## molybdenum triboride (MoB3) (space group R-3m), +2.4% biaxial strain in the (0001) plane, other dimensions held
CHGNet 0.3.0 (machine-learned potential) results
strain energy: 16.12 meV/atom
half-trace of the in-plane stress tensor (compression negative): 11.18 GPa

## carbon (C) (space group R-3m), +1.2% uniaxial strain along [0001]
rVV10 results
strain energy: 0.022 meV/atom
uniaxial stress (+ tensile, − compressive): 0.566 GPa

## orthorhombic lanthanum indate, -2.25% uniaxial strain along [100]
mBEEF results
strain energy: 4.310 meV/atom
uniaxial stress (+ tensile, − compressive): -3.793 GPa

## K2BeGeTe4 (space group I-4), +2% biaxial strain in the (001) plane
rSCAN results
strain energy: 3.667 meV/atom
half-trace of the in-plane stress tensor (compression negative): 0.883 GPa

## AlB2N3 (space group Imm2), -1% biaxial strain in the (010) plane
optB88-vdW results
strain energy: 3.139 meV/atom
half-trace of the in-plane stress tensor (compression negative): -6.891 GPa

## TiRuAl2 (space group F-43m), -1.2% biaxial strain in the (001) plane
DFT (PBEsol) results
strain energy: 1.040 meV/atom
half-trace of the in-plane stress tensor (compression negative): -0.968 GPa

## Al2O3 (space group R3m), +3% biaxial strain in the (0001) plane
BLYP+D3(BJ) results
strain energy: 25.41 meV/atom
half-trace of the in-plane stress tensor (compression negative): 13.71 GPa

## Cs2WO2S2 (space group C2/c), -1.5% biaxial strain in the (001) plane
PET-OMat-S (machine-learned potential) results
strain energy: 0.795 meV/atom
half-trace of the in-plane stress tensor (compression negative): -0.273 GPa

## WRuCoNi (space group Pmmm), +2% biaxial strain in the (001) plane
PET-OMat-S (machine-learned potential) results
strain energy: 12.89 meV/atom
half-trace of the in-plane stress tensor (compression negative): 7.818 GPa

## Ti2Sn3S7Se3 (space group P3m1), +1.5% uniaxial strain along [11-20]
rVV10 results
remark: doubtful: the cells may differ in a second way, such as a distortion that only some of them made, so their differences needn't come from the stated change
strain energy: 1.515 meV/atom

## K2CaH3F (space group Immm), -0.5% biaxial strain in the (001) plane
PBEsol+D4 results
strain energy: 0.218 meV/atom
half-trace of the in-plane stress tensor (compression negative): -0.378 GPa

## ordered HfS1.5Se0.5 (space group Pm), -1.5% biaxial strain in the (100) plane
r2SCAN+D3(BJ)-ATM results
strain energy: 5.659 meV/atom
half-trace of the in-plane stress tensor (compression negative): -2.651 GPa

## cinnabar-type cadmium telluride, +1% uniaxial strain along [1-100]
Stillinger-Weber (force field) results
strain energy: 0.228 meV/atom
uniaxial stress (+ tensile, − compressive): 0.230 GPa

## YSH (space group P63/mmc), +1% biaxial strain in the (11-20) plane
r2SCAN meta-GGA results
strain energy: 1.987 meV/atom
half-trace of the in-plane stress tensor (compression negative): 2.054 GPa

## TeAsCl (space group P63mc), +2.4% uniaxial strain along [1-100], other dimensions held
r2SCAN+D3(BJ) results
strain energy: 3.635 meV/atom
uniaxial stress (+ tensile, − compressive): 1.778 GPa

## SrSnF6 (space group P312), +5.4% shear strain between [11-20] and [1-100]
r2SCAN+D3(BJ)-ATM results
strain energy: 0.863 meV/atom
shear stress component: 0.311 GPa